Calculated properties

| Formula | Case | Method | Remark | Core-level F 1s binding-energy shift relative to F bonded to C in gaseous Hhfac, a mean over 3 such atoms [eV] | Initial-state part of the F 1s shift (relative to F bonded to C in gaseous Hhfac, a mean over 3 such atoms) [eV] | Final-state (screening) part of the F 1s shift (relative to F bonded to C in gaseous Hhfac, a mean over 3 such atoms) [eV] |
|---|---|---|---|---|---|---|
| bare m-HfO₂(001) surface | F atom (bonded to C; F-C 1.32 Å; one of 2 alike) of intact adsorbed hexafluoroacetylacetone (enol), adsorbed at a surface density of 0.95 × 10¹⁴ per cm² | r²SCAN ΔSCF on r²SCAN+rVV10 geometries | not checked against measurements; the surface is metastable, as it has a lower form; at best metastable, as a reacted form is lower; a bond of the surface opens | -0.27 | 0.71 | -0.98 |